Ba3Zr2MoO9 [C2/m]; r2SCAN+U; density of states effective mass for electrons: 1.8 m_e; effective density of states in the conduction band at 300 K: 6e+19 cm^-3; ΔE to next CB (same spin): 0.75 eV; hole effective mass mh*: 3.8 m_e; hole density-of-states effective mass: 4.2 m_e; VB effective density of states at 300 K: 2.2e+20 cm^-3
europium thiosilicate [P21/m]; DFT-r2SCAN; density of states effective mass for electrons: 0.42 m_e; effective density of states in the conduction band at 300 K: 6.8e+18 cm^-3; ΔE to next CB (same spin): 0.71 eV; E_CBM(opposite spin) − E_CBM: 0.48 eV; hole density-of-states effective mass: 15 m_e; VB effective density of states at 300 K: 1.5e+21 cm^-3
lomonosovite (Na5Ti2Si2O9(PO4)); DFT-r2SCAN; density of states effective mass for electrons: 18 m_e; effective density of states in the conduction band at 300 K: 2e+21 cm^-3; E_CB2 − E_CB1: 0.03 eV; hole effective mass mh*: 12 m_e; hole density-of-states effective mass: 9.0 m_e; VB effective density of states at 300 K: 6.8e+20 cm^-3
rubidium dibromoiodide [P63/mmc]; r2SCAN+rVV10; density of states effective mass for electrons: 1.1 m_e; effective density of states in the conduction band at 300 K: 3e+19 cm^-3; E_CB2 − E_CB1: 0.38 eV; hole effective mass mh*: 3.0 m_e; hole density-of-states effective mass: 5.4 m_e; VB effective density of states at 300 K: 3.1e+20 cm^-3
aluminum oxyfluoride [P21/c]; DFT-r2SCAN; density of states effective mass for electrons: 0.47 m_e; effective density of states in the conduction band at 300 K: 8e+18 cm^-3; E_CB2 − E_CB1: 3.84 eV; hole effective mass mh*: 5.4 m_e; hole density-of-states effective mass: 13 m_e; VB effective density of states at 300 K: 1.2e+21 cm^-3
K2Hf(PO4)2 [P-3]; DFT-r2SCAN; density of states effective mass for electrons: 0.63 m_e; effective density of states in the conduction band at 300 K: 1.3e+19 cm^-3; E_CB2 − E_CB1: 0.39 eV; hole effective mass mh*: 12 m_e; hole density-of-states effective mass: 20 m_e; VB effective density of states at 300 K: 2.3e+21 cm^-3
C26H34N4O6S2 [P-1]; r2SCAN+rVV10; density of states effective mass for electrons: 9.8 m_e; effective density of states in the conduction band at 300 K: 7.6e+20 cm^-3; E_CB2 − E_CB1: 0.00 eV; hole effective mass mh*: 7.0 m_e; hole density-of-states effective mass: 8.3 m_e; VB effective density of states at 300 K: 6e+20 cm^-3
Rb2PbU3O12 [R-3m]; DFT-r2SCAN; density of states effective mass for electrons: 3.9 m_e; effective density of states in the conduction band at 300 K: 2e+20 cm^-3; E_CB2 − E_CB1: 0.01 eV; hole effective mass mh*: 2.4 m_e; hole density-of-states effective mass: 7.5 m_e; VB effective density of states at 300 K: 5.2e+20 cm^-3
Tl3La2HoS6 [C2/m]; r2SCAN+rVV10; density of states effective mass for electrons: 1.5 m_e; effective density of states in the conduction band at 300 K: 4.7e+19 cm^-3; E_CB2 − E_CB1: 0.19 eV; hole effective mass mh*: 0.42 m_e; hole density-of-states effective mass: 0.44 m_e; VB effective density of states at 300 K: 7.3e+18 cm^-3
RbCeScCl6 [C2/c]; r2SCAN+U; density of states effective mass for electrons: 11 m_e; effective density of states in the conduction band at 300 K: 9e+20 cm^-3; ΔE to next CB (same spin): 0.00 eV; E_CBM(opposite spin) − E_CBM: 0.57 eV; hole effective mass mh*: 7.3 m_e; hole density-of-states effective mass: 4.2 m_e
PbFCl-type lanthanum fluoride selenide; DFT-r2SCAN; density of states effective mass for electrons: 0.54 m_e; effective density of states in the conduction band at 300 K: 1e+19 cm^-3; E_CB2 − E_CB1: 0.89 eV; hole effective mass mh*: 0.85 m_e; hole density-of-states effective mass: 2.1 m_e; VB effective density of states at 300 K: 7.4e+19 cm^-3
Cu3Mo2O9 [Pnma]; DFT-r2SCAN; density of states effective mass for electrons: 12 m_e; effective density of states in the conduction band at 300 K: 1e+21 cm^-3; ΔE to next CB (same spin): 0.00 eV; hole effective mass mh*: 15 m_e; hole density-of-states effective mass: 12 m_e; VB effective density of states at 300 K: 1e+21 cm^-3
C7H8ClNO2 [P21/c]; r2SCAN+rVV10; density of states effective mass for electrons: 3.0 m_e; effective density of states in the conduction band at 300 K: 1.3e+20 cm^-3; E_CB2 − E_CB1: 0.00 eV; hole effective mass mh*: 8.4 m_e; hole density-of-states effective mass: 9.3 m_e; VB effective density of states at 300 K: 7.1e+20 cm^-3
francisite-type ErCu3O2(SeO3)2Cl; DFT-r2SCAN; density of states effective mass for electrons: 3.0 m_e; effective density of states in the conduction band at 300 K: 1.3e+20 cm^-3; ΔE to next CB (same spin): 0.00 eV; E_CBM(opposite spin) − E_CBM: 1.57 eV; hole effective mass mh*: 2.0 m_e; hole density-of-states effective mass: 1.7 m_e
ZnVMoO4 [C2/c]; r2SCAN+U; density of states effective mass for electrons: 3.6 m_e; effective density of states in the conduction band at 300 K: 1.7e+20 cm^-3; ΔE to next CB (same spin): 0.96 eV; hole effective mass mh*: 2.4 m_e; hole density-of-states effective mass: 2.5 m_e; VB effective density of states at 300 K: 9.7e+19 cm^-3
Sr4AgF10 [R-3m]; DFT-r2SCAN; density of states effective mass for electrons: 2.0 m_e; effective density of states in the conduction band at 300 K: 6.9e+19 cm^-3; ΔE to next CB (same spin): 4.65 eV; E_CBM(opposite spin) − E_CBM: 4.55 eV; hole effective mass mh*: 5.1 m_e; hole density-of-states effective mass: 4.7 m_e
ScVIr2Sb2 [Pmn21]; DFT-r2SCAN; density of states effective mass for electrons: 1.9 m_e; effective density of states in the conduction band at 300 K: 6.7e+19 cm^-3; E_CB2 − E_CB1: 0.00 eV; hole effective mass mh*: 0.86 m_e; hole density-of-states effective mass: 1.8 m_e; VB effective density of states at 300 K: 6e+19 cm^-3
SrNi2Ti2O7 [Fmm2]; r2SCAN+U; density of states effective mass for electrons: 5.4 m_e; effective density of states in the conduction band at 300 K: 3.1e+20 cm^-3; ΔE to next CB (same spin): 0.00 eV; hole effective mass mh*: 3.2 m_e; hole density-of-states effective mass: 6.4 m_e; VB effective density of states at 300 K: 4e+20 cm^-3
C12H2AgBr2N4 [P-1]; r2SCAN+rVV10; density of states effective mass for electrons: 3.0 m_e; effective density of states in the conduction band at 300 K: 1.3e+20 cm^-3; E_CB2 − E_CB1: 2.16 eV; hole effective mass mh*: 2.1 m_e; hole density-of-states effective mass: 3.7 m_e; VB effective density of states at 300 K: 1.8e+20 cm^-3
Na3Tm2BiSe6 [C2/m]; r2SCAN+rVV10; density of states effective mass for electrons: 1.1 m_e; effective density of states in the conduction band at 300 K: 3e+19 cm^-3; E_CB2 − E_CB1: 0.08 eV; hole effective mass mh*: 1.3 m_e; hole density-of-states effective mass: 5.0 m_e; VB effective density of states at 300 K: 2.8e+20 cm^-3
Li2HgSiTe4 [I-42m]; r2SCAN+rVV10; density of states effective mass for electrons: 0.21 m_e; effective density of states in the conduction band at 300 K: 2.4e+18 cm^-3; E_CB2 − E_CB1: 1.08 eV; hole effective mass mh*: 0.90 m_e; hole density-of-states effective mass: 3.2 m_e; VB effective density of states at 300 K: 1.4e+20 cm^-3
K2La2USe6 [C2/m]; r2SCAN+rVV10; density of states effective mass for electrons: 12 m_e; effective density of states in the conduction band at 300 K: 1.1e+21 cm^-3; ΔE to next CB (same spin): 0.15 eV; hole density-of-states effective mass: 18 m_e; VB effective density of states at 300 K: 1.9e+21 cm^-3; energy separation to the next valence band of the same spin: 0.00 eV
TiRuCl6 [P31m]; r2SCAN+U+rVV10; density of states effective mass for electrons: 6.4 m_e; effective density of states in the conduction band at 300 K: 4e+20 cm^-3; E_CB2 − E_CB1: 0.00 eV; hole effective mass mh*: 15 m_e; hole density-of-states effective mass: 26 m_e; VB effective density of states at 300 K: 3.4e+21 cm^-3
LiGaPaCl6 [P-31c]; r2SCAN+rVV10; density of states effective mass for electrons: 18 m_e; effective density of states in the conduction band at 300 K: 1.9e+21 cm^-3; ΔE to next CB (same spin): 0.00 eV; E_CBM(opposite spin) − E_CBM: 0.34 eV; hole density-of-states effective mass: 23 m_e; VB effective density of states at 300 K: 2.8e+21 cm^-3